## wurtzite GaN (P63mc), complex formed by a substitutional lithium impurity at the gallium site and lithium at an interstitial site (Li_Ga–Li_i), charge 0, spin 1/2, about Cs symmetry, nucleus: Ga with 4 N at 1.93 to 1.96 Å, 1.94 Å from the atom with the most spin
HSE06 results
remark: the isotropic part lacks core polarization
principal ⁶⁹Ga hyperfine value (smallest in size): -84.8 MHz
principal ⁶⁹Ga hyperfine value (middle in size): -86.3 MHz
principal ⁶⁹Ga hyperfine value (largest in size): -90.0 MHz

## zinc-blende GaAs, complex formed by a substitutional magnesium impurity at the gallium site and hydrogen at an interstitial site (Mg_Ga–H_i), charge -1, spin 1/2, about Cs symmetry, nucleus: Ga with 4 As at 2.46 to 2.57 Å, 4.21 Å from the atom with the most spin
HSE06 results
remark: this charge is never the stable one; not fully relaxed; the isotropic part lacks core polarization
principal ⁶⁹Ga hyperfine value (smallest in size): 1351 MHz
principal ⁶⁹Ga hyperfine value (middle in size): 1357 MHz
principal ⁶⁹Ga hyperfine value (largest in size): 1483 MHz

## β-Ga2O3, substitutional mercury impurity at the gallium site (Hg_Ga), charge 0, spin 1/2, on the Ga site with 6 O at a mean 2.00 Å, about C1 symmetry, nucleus: Ga with 6 O at 1.94 to 2.04 Å, 3.13 Å from the atom with the most spin
HSE06 results
remark: the isotropic part lacks core polarization
principal ⁶⁹Ga hyperfine value (smallest in size): -22.8 MHz
principal ⁶⁹Ga hyperfine value (middle in size): -22.8 MHz
principal ⁶⁹Ga hyperfine value (largest in size): -23.7 MHz